Simulation summary

Boltzmann transport with scattering in proportion to the density of states (r2SCAN's bands fitted to HSE06's, with spin-orbit coupling) gives orthorhombic lead(II) bromide (temperature: 600, bands: hse06, doping: 20) an n-type Seebeck coefficient S (n = 10²⁰ cm⁻³, T = 600 K, scattering rate ∝ DOS) of -367 uV/K and a Seebeck coefficient at 600 K and a hole concentration of 10²⁰ cm⁻³ (scattering rate proportional to the DOS) of 410 uV/K. Boltzmann transport with scattering in proportion to the density of states (r2SCAN's bands fitted to HSE06's, with spin-orbit coupling) predicts that Sr2PtH4 in I4/mmm has an n-type Seebeck coefficient S (n = 10²⁰ cm⁻³, T = 600 K, scattering rate ∝ DOS) of -286 uV/K and a Seebeck coefficient at 600 K and a hole concentration of 10²⁰ cm⁻³ (scattering rate proportional to the DOS) of 159 uV/K. scattering in proportion to the density of states in r2SCAN with spin-orbit coupling gives neodymium mononitride in Fm-3m, cubic (temperature: 600, doping: 20) an n-type Seebeck coefficient S (n = 10²⁰ cm⁻³, T = 600 K, scattering rate ∝ DOS) of -50 uV/K and a Seebeck coefficient at 600 K and a hole concentration of 10²⁰ cm⁻³ (scattering rate proportional to the DOS) of -25 uV/K. scattering in proportion to the density of states in r2SCAN with spin-orbit coupling gives Cu2ZnSnSe4 in Pmm2 (temperature: 600, doping: 20) an n-type Seebeck coefficient S (n = 10²⁰ cm⁻³, T = 600 K, scattering rate ∝ DOS) of -36 uV/K and a Seebeck coefficient at 600 K and a hole concentration of 10²⁰ cm⁻³ (scattering rate proportional to the DOS) of -70 uV/K. scattering in proportion to the density of states in PBEsol with spin-orbit coupling predicts that thorium oxytelluride in P4/nmm, tetragonal (temperature: 600, doping: 20) has an n-type Seebeck coefficient S (n = 10²⁰ cm⁻³, T = 600 K, scattering rate ∝ DOS) of -72 uV/K and a Seebeck coefficient at 600 K and a hole concentration of 10²⁰ cm⁻³ (scattering rate proportional to the DOS) of 54 uV/K. Boltzmann transport with scattering in proportion to the density of states (r2SCAN's bands fitted to HSE06's, with spin-orbit coupling) predicts that Y2SiCl2 in R-3m (temperature: 600, bands: hse06, doping: 20) has an n-type Seebeck coefficient S (n = 10²⁰ cm⁻³, T = 600 K, scattering rate ∝ DOS) of -222 uV/K and a Seebeck coefficient at 600 K and a hole concentration of 10²⁰ cm⁻³ (scattering rate proportional to the DOS) of 229 uV/K. Boltzmann transport with scattering in proportion to the density of states (r2SCAN's bands fitted to HSE06's, with spin-orbit coupling) predicts that ordered Na0.25Li0.75H in Cmmm, orthorhombic (temperature: 600, bands: hse06, doping: 20) has an n-type Seebeck coefficient S (n = 10²⁰ cm⁻³, T = 600 K, scattering rate ∝ DOS) of -120 uV/K and a Seebeck coefficient at 600 K and a hole concentration of 10²⁰ cm⁻³ (scattering rate proportional to the DOS) of 311 uV/K. scattering in proportion to the density of states in r2SCAN with spin-orbit coupling predicts that tin(IV) sulfide in I-42d, tetragonal (temperature: 600, doping: 20) has an n-type Seebeck coefficient S (n = 10²⁰ cm⁻³, T = 600 K, scattering rate ∝ DOS) of -42 uV/K and a Seebeck coefficient at 600 K and a hole concentration of 10²⁰ cm⁻³ (scattering rate proportional to the DOS) of 240 uV/K. Boltzmann transport with scattering in proportion to the density of states (r2SCAN's bands fitted to HSE06's, with spin-orbit coupling) gives LuCuTe2 in R3m an n-type Seebeck coefficient S (n = 10²⁰ cm⁻³, T = 600 K, scattering rate ∝ DOS) of -183 uV/K and a Seebeck coefficient at 600 K and a hole concentration of 10²⁰ cm⁻³ (scattering rate proportional to the DOS) of 71 uV/K. Boltzmann transport with scattering in proportion to the density of states (r2SCAN's bands fitted to HSE06's, with spin-orbit coupling) predicts that lead(II) telluride in P6_3/mmc, hexagonal (temperature: 600, bands: hse06, doping: 20) has an n-type Seebeck coefficient S (n = 10²⁰ cm⁻³, T = 600 K, scattering rate ∝ DOS) of 11 uV/K and a Seebeck coefficient at 600 K and a hole concentration of 10²⁰ cm⁻³ (scattering rate proportional to the DOS) of -64 uV/K. Boltzmann transport with scattering in proportion to the density of states (r2SCAN's bands fitted to HSE06's, with spin-orbit coupling) predicts that YAgTe2 in P3m1 (temperature: 600, bands: hse06, doping: 20) has an n-type Seebeck coefficient S (n = 10²⁰ cm⁻³, T = 600 K, scattering rate ∝ DOS) of -235 uV/K and a Seebeck coefficient at 600 K and a hole concentration of 10²⁰ cm⁻³ (scattering rate proportional to the DOS) of 110 uV/K. scattering in proportion to the density of states in r2SCAN with spin-orbit coupling gives Ti2CO2 in R-3m (temperature: 600, doping: 20) an n-type Seebeck coefficient S (n = 10²⁰ cm⁻³, T = 600 K, scattering rate ∝ DOS) of -272 uV/K and a Seebeck coefficient at 600 K and a hole concentration of 10²⁰ cm⁻³ (scattering rate proportional to the DOS) of 161 uV/K.